First-principles data

Formula, Space group, System, Theory, Remark, Result
B2Hf, "P6/mmm, hexagonal", "Na in solid solution, rich limits set by the pure elements or spontaneous vacancies, ignoring other compounds", r²SCAN, this method missed its lab check; may not be converged with the cell's size; this route is in doubt, "Q (V_Hf mechanism, equilibrium, Hf-rich, from the most stable site) 10.67 eV; B-rich equilibrium activation enthalpy of diffusion via V_Hf, with its most stable site as the zero of energy 7.46 eV"
HfN, Fm-3m, "dissolved Mg, rich limits set by the pure elements or spontaneous vacancies, ignoring other compounds", RPBE on r2SCAN geometries, the same calculation in r2SCAN missed its lab check, "Q (V_Hf mechanism, equilibrium, Hf-rich, from the most stable site) 4.85 eV; N-rich equilibrium activation enthalpy of diffusion via V_Hf, with its most stable site as the zero of energy 4.09 eV"
CHf, "Fm-3m, cubic", "Ir in solid solution, rich limits set by the pure elements or spontaneous vacancies, ignoring other compounds", RPBE on r2SCAN geometries, the same calculation in r2SCAN missed its lab check, "Q (V_Hf mechanism, equilibrium, Hf-rich, from the most stable site) 11.30 eV; Hf-rich equilibrium activation enthalpy of diffusion via V_C, with its most stable site as the zero of energy 3.33 eV; C-rich equilibrium activation enthalpy of diffusion via V_Hf, with its most stable site as the zero of energy 10.18 eV; Q (V_C mechanism, equilibrium, C-rich, from the most stable site) 6.69 eV"